{"formula": "tetragonal TaVC2", "sg": "P4/mmm, #123", "xc": "PBEsol", "bulk modulus [GPa]": 329}
{"formula": "monoclinic SnNbS4", "sg": "P2/m, #10", "case": "2D sheet, number of layers: 2", "xc": "PBE+D3(BJ)", "cleavage energy [J/m²]": 0.42}
{"formula": "monoclinic BiSbTe3", "sg": "C2/m, #12", "case": "2D sheet, number of layers: 1", "xc": "r²SCAN+D3(BJ)", "electron affinity [eV]": 4.26}
{"formula": "δ′-Al3Li", "case": "(111) slab, 7.0 Å thick layer", "xc": "PBE+D3(BJ)", "remark": "doubtful", "density of states within about 0.2 eV of the Fermi level [states/eV per atom]": 0.441}